DFT results

| Formula | Space group | Theory | Density [g/cm3] | Mean NN distance [Å] | Lattice constant a [Å] | Length of lattice vector b [Å] | c [Å] | ∠(a, c) of the conventional cell [deg] |
|---|---|---|---|---|---|---|---|---|
| MgCd2Ni2O5 | Cm | DFT (PBEsol) | 6.100 | 1.968 | 11.80 | 3.350 | 8.293 | 132.2 |